Simulation summary

PBEsol gives a (100) film of AuPdLaGe2 (ca. 9 Å thick, in the ordered crystal's own setting, outermost Au sites occupied by Cd) a vacuum work function of 4.17 eV.
r2SCAN+SOC gives LaSnSe [I4/mmm] (remark: doubtful: it includes the strain energy of another functional's geometry) an E_f of -1.54 eV atom⁻¹.